DFT results

ordered Hg<sub>0.5</sub>Zn<sub>0.5</sub>Se<sub>0.5</sub>S<sub>0.5</sub> [R3m] by r²SCAN+rVV10 → atomic volume 23.9 Å³ per atom
Hf3SnC2 [P63/mmc] by r2SCAN → enthalpy of formation -0.95 eV atom⁻¹
W<sub>2</sub>HfB<sub>3</sub> [Pnma] by r2SCAN → atomic volume 11.0 Å³ per atom
Hf2ZrNi2 [C2/m], interstitial N by r2SCAN → binding energy of a single interstitial N atom 4.31 eV, ΔV<sub>rel</sub>(N_i) 0.2 Å^3, difference in total cell magnetic moment (with minus without one interstitial N atom) 0.00 μ_B
Nb<sub>8</sub>Sn<sub>3</sub>SrO<sub>24</sub> [P1] by r2SCAN → bulk modulus B 108 GPa
Co8ZnAl7 [Pm-3m], (211) surface by r2SCAN → work function 4.54 eV
ordered Hg<sub>0.8</sub>Cd<sub>0.2</sub>Te<sub>0.2</sub>Se<sub>0.8</sub> [I-4m2] by r²SCAN+rVV10 → atomic volume 30.0 Å³ per atom
La2Pd2S5 [P42/m], neutral S vacancy, S-rich by r²SCAN+rVV10 → energy of formation 2.49 eV
SnBa<sub>2</sub> [Pnma] by r²SCAN+rVV10 → atomic volume 43.4 Å³ per atom
MgBi<sub>2</sub>O<sub>4</sub> [P4/ncc] by r2SCAN → density 7.76 g/cc, decomposition energy ΔE<sub>d</sub> (compound minus competing phases) 132 meV atom⁻¹, cohesive energy 4.15 eV atom⁻¹
Na2Si2O5 [Pbcn] by HSE06 → calculated band gap E<sub>g</sub> 6.32 eV
LaAcN2 (010) surface [#33] by band alignment in G0W0 (on r²SCAN's bands) → ionisation energy of the most stable surface (G₀W₀) 2.69 eV, electron affinity χ at the G_0W_0 level 1.11 eV
TaPO<sub>5</sub> [P-4m2] by HSE06 → calculated minimum direct band gap 3.58 eV
GaHoBa<sub>2</sub>Se<sub>5</sub> [Pnma] by HSE06 → enthalpy of formation -1.81 eV atom⁻¹
Al<sub>4</sub>Ni<sub>5</sub>Ge<sub>2</sub> [P-3m1] by r2SCAN → enthalpy of formation -0.49 eV atom⁻¹
ZnRuNi<sub>6</sub> [Fm-3m] by r2SCAN → rigidity modulus 93 GPa, E-modulus 243 GPa
Al<sub>3</sub>Si<sub>2</sub>As<sub>3</sub> [Pmn2<sub>1</sub>] by a search for surface states (r²SCAN) → calculated surface electronic gap from a semilocal exchange-correlation functional 1.11 eV
ordered Ta<sub>0.5</sub>Nb<sub>0.5</sub>O<sub>2</sub>F [Pnma] by r²SCAN+rVV10 → magnetic moment per atom 0.00 μ_B/atom
layered perovskite distrontium iridium tetroxide by r2SCAN → proportion of the equilibrium crystal habit covered by {001} faces 42 %
Be<sub>2</sub>ZnRb<sub>2</sub>Te<sub>4</sub> [Ibam] by HSE06 → calculated band gap E<sub>g</sub> 2.75 eV
Cs8Zr3Ti11GeTaAsO35 [P1] by r2SCAN → density 4.25 g/cc, decomposition energy ΔE<sub>d</sub> (compound minus competing phases) 41 meV atom⁻¹, cohesive energy 6.12 eV atom⁻¹
Pt<sub>4</sub>LaBa [F-43m] by r2SCAN → atomic volume 20.5 Å³ per atom
AlBe<sub>2</sub>CuS<sub>4</sub> [Pmn2<sub>1</sub>] by HSE06 → calculated minimum direct band gap 4.18 eV
GaAlSe2S [P-3m1] by HSE06 → calculated minimum direct band gap 2.29 eV
indium vanadate-I by HSE06 → calculated minimum direct band gap 4.68 eV
Cu<sub>2</sub>AgLiI<sub>4</sub>(102) surface [I-42m] by r2SCAN → IP 5.40 eV
Mg<sub>3</sub>Si<sub>2</sub> [P4/mbm] by r2SCAN → enthalpy of formation -0.06 eV atom⁻¹
BeKSb(001) surface [P4/nmm] by r²SCAN+rVV10 → surface formation energy 0.19 J/m²
MgSeO3·3H2O [P213] by r2SCAN → enthalpy of formation -1.31 eV atom⁻¹
ZrZn<sub>2</sub>K<sub>2</sub>S<sub>5</sub> [Cmcm] by HSE06 → calculated band gap E<sub>g</sub> 1.56 eV
Co<sub>7</sub>CaSi<sub>3</sub> [I4/mmm] by r2SCAN → ECS flatness 1.33, proportion of the equilibrium particle surface occupied by the dominant facet type 22 %, area-weighted mean surface energy from the Wulff construction 1.88 J/m², energy of formation of a 5 nm nanocrystal -0.108 eV atom⁻¹, sphericity of the Wulff shape 0.94
TiPt5Si [Cmcm], (130) surface by RPBE (remark: on (130), nearest to Pt and Ti) → E<sub>a</sub>(CO<sub>2</sub>(g) dissociative adsorption, RPBE) 0.12 eV